Within scalar-relativistic ωB97M-V, an isolated pair of neutral K and Ge atoms (lowest electronic state found, head-on collision, by centre-of-mass energy) (remark: not checked against measurements) is found to have a closest-approach distance at 1 eV of 2.179 angstrom, a closest-approach distance at 3 eV of 1.949 angstrom, a closest-approach distance at 10 eV of 1.613 angstrom, a closest-approach distance at 30 eV of 1.318 angstrom, a closest-approach distance at 100 eV of 1.014 angstrom and a closest-approach distance at 300 eV of 0.746 angstrom. Within r²SCAN, a single H2O inserted as an intact molecule or an OH pair into an a-InGaZnO₄ model cooled at 270 K/ps (at a site beside a void where it rests at charge 0 as two hydroxyls, with O bonded to Ga at 1.85 Å, In at 2.09 Å, and O bonded to Zn at 1.96 Å, Zn at 2.01 Å, Zn at 2.15 Å) (remark: a learned potential made the glass; not checked against measurements, and a related check on crystals missed; one site in one model) is found to have an E(2 OH) − E(intact molecule) of -1.24 eV. Within r²SCAN, a Ga atom (bonded to 4 O; 3.35 Å from the defect) at interstitial H (charge -1; as a hydroxyl; nearest metals Ga at 2.5 Å, Ga at 2.5 Å, Ga at 2.8 Å, Ga at 3.0 Å and Ga at 3.0 Å) in glassy Ga₂O₃ (remark: not checked against measurements; a learned potential made the glass; metals trap two of the electrons, and in HSE06 such forms are almost never as stable as charge +1; includes a lasting rearrangement of the glass; without the cell's charged background, about 0.2 eV higher per unit of positive charge; with the core hole its sign may differ) is found to have an initial-state chemical shift of the Ga 1s binding energy from its mean in the defect-free film of 0.57 eV and an initial-state Ga 1s core-level binding energy shift relative to the same atom in the defect-free structure of 0.06 eV. Within harmonic transition-state theory on optB88-vdW//rev-vdW-DF2, bond scission in SiI₃CH₃* giving CH₃* and SiI₃* on C49-TiSi₂(021) terminated by Si atoms (lattice constants a < c < b) (remark: the same calculation in rev-vdW-DF2 missed its lab check on barriers; a lower path, on which other bonds change too, may exist; only an estimate, as no saddle converged) is found to have a log10 of the forward rate constant in s⁻¹ at 200 °C of 6.3, a log10 of the forward rate constant in s⁻¹ at 300 °C of 7.5, a log10 of the forward rate constant in s⁻¹ at 400 °C of 8.4 and a log10 of the fraction of gas-phase collisions with the surface that lead to reaction at 300 °C of -4.4. A free-standing 3 nm thick (100) film of NiAl [Pm-3m] (21 atomic layers, both faces Al-terminated, 300 K, current along [011]) was studied in RPBE on rescaled r²SCAN geometries (remark: not checked against measurements), where its ballistic conductance normalised to width equals 38.9 G₀/nm, its area-specific ballistic conductance G_bal/A equals 0.984 ×10¹⁵ S/m², its specific ballistic conductance (G/A) divided by its bulk value equals 0.987 and its σ/σ_bulk (same constant τ) equals 0.968. Within r²SCAN-D4//ωB97X-D3(BJ), the gas-phase dissociative ionization e⁻ + NEt2 → NEt + C2H5⁺ + 2 e⁻ (parent molecule: diethylaminyl radical) (remark: not checked against measurements) is found to have a reaction threshold energy from thermochemistry at 0 K of 11.21 eV. Within PBEsol with a finer k-mesh on r²SCAN+rVV10 geometries, a shorted Hf₀.₅Zr₀.₅O₂-based FeCAP (Pca21 phase, (001) orientation) with CoSi₂(001) electrodes terminated by silicon (12 cation layers thick, ordered alloy, fluorite-type CoSi₂ strained to match the film, abrupt interfaces, single domain, polarization referenced to cubic fluorite) (remark: the same calculation in HSE06 missed its lab check; the electrode is strained by up to 5.1%) is found to have an electron SBH at the interface on the tail side of the polarization vector of 1.27 eV, an EC − EF at the interface that the polarisation points towards of 1.27 eV, a Φp (P pointing away from the interface) of 2.75 eV and a p-type Schottky barrier with polarisation pointing towards the interface of 2.75 eV. MoOCl4 adsorbed on a full inhibitor layer of acetic acid (bound by AcOH + OH* → C2H3O2* + H2O; 3.4 per nm²) on a-SiO₂ (4.1 OH/nm²) (A = 1.45 nm² per cell) was studied in r²SCAN+rVV10 (remark: not checked against measurements; one patch of a glass that a learned potential made; the slab has a lower form), where its energy of molecular adsorption, with negative values meaning bound equals -1.01 eV. Within RPBE on r²SCAN geometries, titanium diffusion via vacancies in MoSi₂ (moly disilicide) [I4/mmm, #139] (Mo-site species + V_Mo pair, chemical-potential range cut off by elemental precipitation or spontaneous vacancies, stability against other compounds not imposed) (remark: the same calculation in r2SCAN missed its lab check; may not be converged with the cell's size; a structure wasn't relaxed in its final electronic state; an upper bound; diffusion in real samples may be far faster) is found to have an activation energy of diffusion with equilibrium vacancies, Mo-rich of 9.25 eV and an activation energy of diffusion with equilibrium vacancies, Si-rich of 7.87 eV. Within rev-vdW-DF2, the elementary step Ta(NH₃)I* → Ta(NH₃)* + I* on the N-terminated (101̄1) surface of ε-phase TaN (remark: this method missed its lab check) is found to have an ETS − EIS, with the adsorbed reactant as initial state of 0.25 eV. Within r²SCAN, the Hᵢ defect in Al₃Nb (niobium trialuminide) [I4/mmm, #139] (Strukturbericht D0_22) is found to have a relaxation volume in a 256-site supercell of 2.1 Å3, a minimum interatomic distance between the defect atom and Nb of 1.83 angstrom and a Bader charge on the H point-defect atom of -1.27 e. Within r²SCAN, a-Al₂O₃/a-InGaZn₄O₇ interface with a nearby oxygen vacancy (5.2 Å into the a-Al₂O₃ from interface 1) (remark: one site in one model; one charge is only metastable; a nearby site is lower; a lower state of another sort isn't counted; includes a wider rearrangement of the stack; a lower structure may be missing; the same calculation in HSE06 missed its lab check) is found to have an Et − Ev (+2/0), a-InGaZn₄O₇ of 3.00 eV. Within r²SCAN ΔSCF, a Zn atom (neighbours O at 1.93, 1.94, 1.97 and 2.07 Å; nearest metal Zn at 2.87 Å; 2.25 Å from the defect) at interstitial H (charge +1; as a hydroxyl; nearest metals Zn at 2.2 Å, Zn at 2.5 Å, Zn at 2.5 Å, In at 2.7 Å and Zn at 3.1 Å) in non-crystalline In–Ga–Zn oxide with [In]:[Ga]:[Zn] = 1:1:2 (remark: not checked against measurements; a learned potential made the glass; without the cell's charged background, about 0.2 eV higher per unit of positive charge) is found to have a ΔBE(Zn 2p) relative to the Zn mean in the defect-free film of -0.15 eV. Within HSE06 ΔSCF on r²SCAN geometries, the Oᵢ-Cl_{O} associate in m-zirconium(IV) oxide (charge -1, on the O site with 3 Zr at 2.05 to 2.16 Å, atom: Zr with 6 O at 2.07 to 2.19 Å and 1 Cl at 2.49 Å, 2.3 Å from the defect) (remark: such values missed their lab check, which had only other elements) is found to have a Zr 3d binding energy shift with respect to the pristine bulk of -0.01 eV. Within rev-vdW-DF2, the band of the antisymmetric Ru-S stretch of S bonded to C and three Ru (one mode per cell) at the reacting site after the step EtSH → SEt* + H* (EtSH dissociates at a bond to H) on clean (0001) surface of ruthenium (in-plane cell area of 1.0 nm²) (remark: such values missed their lab check in r2SCAN+rVV10; the product may have lower forms) is found to have a ν̃_harm of 298 cm-1. Within PBE0-D3(BJ)//ωB97X-D3(BJ), the gas-phase dissociative electron attachment e⁻ + Mo(SiMe3)F5 → Mo(SiMe3)F4⁻ + F (remark: not checked against measurements; the neutral has a lower form) is found to have a reaction threshold energy from thermochemistry at 0 K of 0.73 eV. Mg₂Ir₅AlB₂ [P4/mbm, #127] (structure optimized with r2SCAN) was studied in LAK + Boltzmann transport with a constant mean free path (remark: not checked against measurements), where its Δρ⊥/ρ0 (orbital, averaged over three axes, Bλ = 100 T·nm) equals 5.0 %, its Δρ⊥/ρ0 (orbital, averaged over three axes, Bλ = 1000 T·nm) equals 100 %, its orbital contribution to the longitudinal magnetoresistance at Bλ = 100 T nm, averaged over x, y and z equals 2.8 % and its orbital contribution to the longitudinal magnetoresistance at Bλ = 1000 T nm, averaged over x, y and z equals 49 %. Al at the coincidence interface of Rh(111) with Si-terminated 3C-SiC(111) (substituting on the most compressed Rh site, one solute atom per 0.75 nm², matched at 4:3 surface cells, rotated by 30°, SiC strained by 0.7% and 0.7%) was studied in r²SCAN (remark: not checked against measurements; an idealized interface, with no sites tried inside the SiC), where its segregation energy ΔE_seg from a bulk Rh substitutional site (negative if bound) equals -0.04 eV. Within RPBE//rev-vdW-DF2, Ir(CH3C(CH2)CH3)(CO)3 adsorbed on Al/Ir-terminated IrAl(110) (remark: the same calculation in rev-vdW-DF2 missed its lab check) is found to have a ΔEf [Ir(s), CH₄(g), H₂O(g), H₂(g) reference] of 8.79 eV. gaseous ScClI (name: chloroiodoscandium) was studied in ωB97M-V//ωB97X-D3(BJ) (remark: not checked against measurements), where its EA_adiab equals 1.63 eV. Within PBEsol on HSE06 geometries, the Siᵢ defect in zinc-blende SiGe [F4̄3m, #216] (an ordered alloy, charge -1, spin 1/2, about C1 symmetry, nucleus: Si with 1 Si at 2.37 Å and 3 Ge at 2.41 to 2.42 Å, 2.92 Å from the atom with the most spin) (remark: the state is in doubt; probably depends on the cell's size) is found to have an atomic spin population (Voronoi partitioning) of 0.033 electrons. A Br atom (bonded to Sn; one of 4 alike) of gaseous tin tetrabromide (SnBr4) (isolated gas-phase molecule) was studied in RPBE ΔSCF on r²SCAN+rVV10 geometries, where its binding energy Eb of the bromine 3d5/2 level with respect to the vacuum level on a scale anchored to one measured peak equals 76.15 eV and its Br 3d5/2 core-electron binding energy shift (ΔCEBE) relative to Br bound to H in an isolated HBr molecule equals -1.21 eV. the aqueous conversion of [Ga(HO2)3(H2O)2] (trigonal bipyramidal, singlet, ligand bound by 3 O, protonated at O ×3) to [Ga(HO2)3(H2O)3] (octahedral, singlet, ligand bound by 3 O, protonated at O ×3) (balanced by liquid water; ligand, in any protonation state: peroxide) was studied in r²SCAN-D4/SMD//B3LYP-D4 with no outer waters (remark: not checked against measurements), where its ΔG° at 25 °C equals 8.8 kJ/mol. La/W co-substituted Pca2₁ HfO₂ (La on 6.25% of cation sites, W on 3.12% of cation sites) (fully relaxed, one Hf₂₉La₂WO₆₄ SQS, uniform switching through the tetragonal P4_2/nmc structure) was studied in r²SCAN (remark: the same calculation in r2SCAN+rVV10 missed its lab check; real films switch at far lower fields), where its intrinsic Ec from the steepest slope of the path (forward) equals 11.0 MV/cm and its intrinsic switching field from the maximum slope of the energy path, backward equals 11.9 MV/cm. Within HSE06 on r²SCAN geometries, the carbon vacancy in the carbon core of the 30° basal Shockley partial dislocation in SiC (carborundum) [P6₃mc, #186] (4H polytype, Burgers vector 1/3⟨1-100⟩, line along ⟨11-20⟩, glide plane (0001), core structure: glide set, with its core atoms paired along the line, one defect per 12.3 Å of line) (remark: the same calculation in r2SCAN missed its lab check in Si) is found to have a defect–dislocation binding energy at EF = EV + 0.46 eV, positive for attraction of 1.87 eV and a defect–dislocation binding energy at EF = EV + 2.39 eV, positive for attraction of 3.55 eV. Ba/Ta co-substituted Pca2₁ Hf₀.₅Zr₀.₅O₂ (Ba on 6.25% of cation sites, Ta on 12.5% of cation sites) (cell and ions relaxed to zero stress, single Hf₁₃Zr₁₃Ta₄Ba₂O₆₄ SQS cell, single-domain state, 1 along the long axis, 3 along P measured from the fluorite phase) was studied in PBEsol (remark: not checked against measurements), where its elastic stiffness coefficient c11 (Voigt notation) equals 312 GPa, its elastic stiffness coefficient c22 (Voigt notation) equals 331 GPa, its elastic stiffness coefficient c33 (Voigt notation) equals 317 GPa, its elastic stiffness coefficient c23 (Voigt notation) equals 111 GPa, its elastic stiffness coefficient c13 (Voigt notation) equals 95 GPa and its elastic stiffness coefficient c12 (Voigt notation) equals 125 GPa. Within RPBE//rev-vdW-DF2, SiHF₃* → SiF₃* + H* on Mo(110) (remark: it probably has a faster way to split; no saddle, as the path falls straight to the products; the top lies below the separated reactants or products) is found to have a barrier along the proposed path, relative to the gas-phase reactant of 0.16 eV. A free-standing (100) nanofilm (thickness 0.43 nm) of Mo₃Al [Pm3̄n, #223] (3-atomic-layer film, mixed Al–Mo termination at each surface) was studied in r²SCAN (remark: not checked against measurements; magnetic here, unlike the bulk, perhaps spuriously), where its energy per atom relative to the bulk crystal at 0 K (excess atoms referenced to Al metal) equals 1.192 eV per atom and its surface energy per nominal area at 0 K (excess atoms referenced to Al metal) equals 2.73 J/m². Within r²SCAN, the N_{O}-Al_{In} associate in bixbyite diindium trioxide (charge-state-specific ground-state geometry) (remark: its two charges lie on unlike sites or axes; not checked against measurements) is found to have a trap level Et − Ev (+/0) of 1.04 eV, a dε(+1/0)/dP, referenced to the VBM of -7 meV/GPa and a pressure derivative of the (+1/0) level depth below the conduction-band minimum of 41 meV/GPa. Within a mean-field microkinetic model on RPBE//rev-vdW-DF2 (worse than guessing on published processes), thermal ALD of CoSi2 on Si-terminated CoSi2(111) from Co(tmeda)Cl2, then SiH4, then H2 (doses: 10 Pa for 2 s then 100 Pa for 10 s then 100 Pa for 10 s, with 5 s purges, tmeda: tetramethylethylenediamine) (remark: this model missed its lab check; growth from the precursor alone may be false; the precursor already loosens a ligand as it lands; the model has no sink for the precursor's carbon, so any that stays limits growth; some by-products' volatility is assumed; saturation is unsure, as dense layers rebuild the surface; no growth of CoSi2; that may be false, as this functional puts deposition too far uphill) is found to have a net Co loading per cycle at T = 200 °C of 0.00 atoms/nm², a net Si loading per cycle at T = 200 °C of 0.00 atoms/nm², a net Co loading per cycle at T = 300 °C of 0.00 atoms/nm², a net Si loading per cycle at T = 300 °C of 0.00 atoms/nm², a net Co loading per cycle at T = 400 °C of 0.00 atoms/nm² and a net Si loading per cycle at T = 400 °C of 0.0063 atoms/nm². Within rev-vdW-DF2, interstitial N in the subsurface of Al/Sc-terminated Al₃Sc(111) (1.1 × 10¹⁴ N atoms/cm², most stable position in the 2.15–4.3 Å depth range) is found to have a largest shift in a host atom's position of 0.17 angstrom and a host deformation energy of 0.15 eV. Within ωB97X-D3(BJ), the post-reaction complex for the gas-phase ligand metathesis CoCl₂ + Al(CH₃)₃ → Co(CH₃)Cl + Al(CH₃)₂Cl (S = 3/2) is found to have an entropy difference ΔS vs. free reactants (298 K, 1 bar) of -146.2 J/(mol K), a Cl–Al distance for the extra bond between the two reactants of 2.30 angstrom, a MBO(Cl–Al) for the additional bond between reactants 1 and 2 of 0.60, a net Hirshfeld charge on the first reactant moiety of 0.13 e and a fragment spin population of reactant 1 of 2.84.